Computed values

BaAsTeO6 (space group P312) by r2SCAN => 5p orbital population per Ba atom (occupied states) 5.9, occupied Ba 5p band center relative to the Fermi level -12.78 eV, 4s orbital population per As atom (occupied states) 0.7, occupied As 4s band center relative to the Fermi level -11.74 eV, 4p orbital population per As atom (occupied states) 1.1, occupied As 4p band center relative to the Fermi level -7.63 eV
cubic K2PbUO6 (space group Fm-3m) by r2SCAN => 6d orbital population per U atom (occupied states) 1.8, barycentre of the filled part of the U 6d band referenced to the valence band edge Ev -2.86 eV, 5f orbital population per U atom (occupied states) 2.5, barycentre of the filled part of the U 5f band referenced to the valence band edge Ev -1.87 eV, 2p orbital population per O atom (occupied states) 4.7, barycentre of the filled part of the O 2p band referenced to the valence band edge Ev -1.77 eV
triclinic C18H14N2O6 (space group P-1) by r2SCAN+rVV10 => 2p orbital population per N atom (occupied states) 2.7, barycentre of the filled part of the N 2p band referenced to the valence band edge Ev -5.73 eV
hexagonal Mg4Pt2GeSi (space group P-6m2) by r2SCAN => 5d orbital population per Pt atom (occupied states) 9.2, occupied Pt 5d band center relative to the Fermi level -4.71 eV, 4s orbital population per Ge atom (occupied states) 1.6, occupied Ge 4s band center relative to the Fermi level -9.67 eV, 4p orbital population per Ge atom (occupied states) 3.6, occupied Ge 4p band center relative to the Fermi level -4.15 eV
monoclinic C12H12Cl2N2Pt (space group C2/c) by r2SCAN+rVV10 => 2p orbital population per N atom (occupied states) 3.4, barycentre of the filled part of the N 2p band referenced to the valence band edge Ev -5.68 eV, 1s orbital population per H atom (occupied states) 0.7, barycentre of the filled part of the H 1s band referenced to the valence band edge Ev -5.59 eV, 5d orbital population per Pt atom (occupied states) 8.5, barycentre of the filled part of the Pt 5d band referenced to the valence band edge Ev -1.58 eV
monoclinic La4Ni2Al5 (space group P2/m) by r2SCAN => 5d orbital population per La atom (occupied states) 2.3, occupied La 5d band center relative to the Fermi level -2.04 eV, 4f orbital population per La atom (occupied states) 0.2, occupied La 4f band center relative to the Fermi level -1.26 eV, 3d orbital population per Ni atom (occupied states) 8.9, occupied Ni 3d band center relative to the Fermi level -1.81 eV
HfTiMoNi (space group F-43m) by r2SCAN => 5d orbital population per Hf atom (occupied states) 3.1, occupied Hf 5d band center relative to the Fermi level -2.31 eV, 3d orbital population per Ti atom (occupied states) 2.8, occupied Ti 3d band center relative to the Fermi level -1.76 eV, 4d orbital population per Mo atom (occupied states) 5.7, occupied Mo 4d band center relative to the Fermi level -1.70 eV
orthorhombic DyCoSn (space group Pnma) by r2SCAN => 5d orbital population per Dy atom (occupied states) 2.3, occupied Dy 5d band center relative to the Fermi level -2.22 eV, 3d orbital population per Co atom (occupied states) 7.8, occupied Co 3d band center relative to the Fermi level -2.16 eV, 5s orbital population per Sn atom (occupied states) 1.3, occupied Sn 5s band center relative to the Fermi level -7.96 eV
monoclinic Ce2TaMoN6 (space group P21/c) by r2SCAN => 4d orbital population per Mo atom (occupied states) 3.7, occupied Mo 4d band center relative to the Fermi level -4.76 eV, 2p orbital population per N atom (occupied states) 3.9, occupied N 2p band center relative to the Fermi level -3.61 eV
Hf5O2N5 (space group C2/m) by r2SCAN => 5d orbital population per Hf atom (occupied states) 2.0, occupied Hf 5d band center relative to the Fermi level -5.24 eV, 2p orbital population per O atom (occupied states) 4.9, occupied O 2p band center relative to the Fermi level -6.48 eV, 2p orbital population per N atom (occupied states) 4.2, occupied N 2p band center relative to the Fermi level -4.52 eV
rhombohedral Y2VCo16 (space group R3m) by r2SCAN => 4d orbital population per Y atom (occupied states) 2.4, occupied Y 4d band center relative to the Fermi level -2.76 eV, 3d orbital population per V atom (occupied states) 3.9, occupied V 3d band center relative to the Fermi level -2.57 eV, 3d orbital population per Co atom (occupied states) 7.8, occupied Co 3d band center relative to the Fermi level -2.85 eV
tetragonal MgCuAu14 (space group P4/mmm) by r2SCAN => 3d orbital population per Cu atom (occupied states) 9.8, occupied Cu 3d band center relative to the Fermi level -2.27 eV, 5d orbital population per Au atom (occupied states) 9.8, occupied Au 5d band center relative to the Fermi level -4.47 eV
rhombohedral Ca2UMoO6 (space group R3) by r2SCAN+U => 2p orbital population per O atom (occupied states) 4.9, barycentre of the filled part of the O 2p band referenced to the valence band edge Ev -3.47 eV
triclinic C14H11Cl3N4O2 (space group P-1) by r2SCAN+rVV10 => 2p orbital population per N atom (occupied states) 3.3, barycentre of the filled part of the N 2p band referenced to the valence band edge Ev -5.30 eV, 3p orbital population per Cl atom (occupied states) 5.0, barycentre of the filled part of the Cl 3p band referenced to the valence band edge Ev -3.64 eV
orthorhombic La2PN4 (space group Pnma) by r2SCAN => 2p orbital population per N atom (occupied states) 4.0, occupied N 2p band center relative to the Fermi level -2.23 eV
orthorhombic La2Au3Sb (space group Fmmm) by r2SCAN => 5s orbital population per Sb atom (occupied states) 1.6, occupied Sb 5s band center relative to the Fermi level -9.79 eV, 5p orbital population per Sb atom (occupied states) 3.8, occupied Sb 5p band center relative to the Fermi level -2.96 eV